DFT results

Formula; Symmetry; Case; Functional; Remark; Result
Ag9Au5; P3m1, trigonal; -; PBEsol; doubtful; density of states within about 0.4 eV of the Fermi level 0.281 states/eV per atom
WSSe; -; neutral tungsten vacancy in a sheet, calculated in a cell of 36 atoms; PBEsol; doubtful; electron affinity 4.8 eV
In2CO; P3m1, trigonal; -; MACE-MPA-0 (machine-learned potential); -; volume 17 Å³/atom
Ti2SnGeO8; Immm; (001) surface, 9.8 Å film; r2SCAN; -; surface energy 0.9 J/m2
In (indium); P6_3/mmc, hexagonal; (10-10) surface plane, slab thickness = 5.7 Å; PBEsol; -; density of states within about 0.2 eV of the Fermi level 0.490 states/eV per atom
anti-Ruddlesden–Popper Ca4As2O; I4/mmm; Sn substituting for As, 10% Sn; r2SCAN; -; "lattice constant a 4.577 Å; lattice constant c 15.45 Å; mean distance from the doped site to its 9 nearest neighbours 3.249 Å; change in volume per atom 1.600 %"
SnSiO4; P2; -; optB88-vdW; doubtful; hole mass (harmonic mean over directions) 2.817 m_e
HfSnS4; Imma, orthorhombic; -; vdW-DF; -; calculated band gap 0.4 eV